r2SCAN predicts that t-ZrO₂:Sm (P42/nmc) with 12.5% Sm on the cation sublattice and 3.12% charge-compensating V_O on the O sublattice (stress-free, one quasi-random Zr28Sm4O62 cell) (remark: not checked against measurements; the tetragonal cell is distorted, and is tetragonal only on average; the cell is held, and may deform if free) has a mean optical dielectric constant of 4.95. r2SCAN predicts that vacancy-compensated La-doped HfO₂ (monoclinic, P21/c) with 18.8% La on cation sites and 4.69% vacancies on O sites (stress-free, one quasi-random Hf26La6O61 cell) (remark: not checked against measurements) has a mean optical dielectric constant of 4.44. HSE06 gives tetragonal P42/nmc Hf₀.₅Zr₀.₅O₂ with Y and Ta substituting 3.12% and 3.12% of the cations, respectively (stress-free, one quasi-random Hf15Zr15YTaO64 cell) (remark: not checked against measurements) a mean optical dielectric constant of 4.59. r2SCAN predicts that tetragonal (P42/nmc) ZrO₂ with Si on 6.25% of the cation sites, the dopants occupying adjacent cation planes in turn, normal to the c axis of the polar phase (stress-free, Zr30Si2O64 cell) (remark: not checked against measurements) has a mean optical dielectric constant of 4.96. PBEsol gives monoclinic P21/c ZrO₂ co-doped with Sc (6.25%) and V (6.25%) on the cation sublattice (stress-free, one quasi-random Zr28Sc2V2O64 cell) (remark: not checked against measurements) a mean optical dielectric constant of 5.54. r2SCAN+rVV10 gives t-ZrO₂:Gd (P42/nmc) with 12.5% Gd on the cation sublattice and 3.12% charge-compensating V_O on the O sublattice (clamped to the polar phase's (001) plane at 0% biaxial strain, in its own lowest orientation, one quasi-random Zr28Gd4O62 cell) (remark: not checked against measurements; the tetragonal cell is distorted, and is tetragonal only on average) a mean optical dielectric constant of 4.92. LDA predicts that tetragonal (P42/nmc) ZrO2 with Mg on 9.38% of the cation sites and compensating vacancies on 4.69% of the O sites (stress-free, one quasi-random Zr29Mg3O61 cell) (remark: not checked against measurements) has a mean optical dielectric constant of 5.34. HSE06 predicts that Pca2₁ ZrO₂ with 6.25% Ca on cation sites, compensated by vacancies on 3.12% of O sites (stress-free, one quasi-random Zr30Ca2O62 cell) (remark: not checked against measurements; the polar phase is strongly distorted) has a mean optical dielectric constant of 4.57.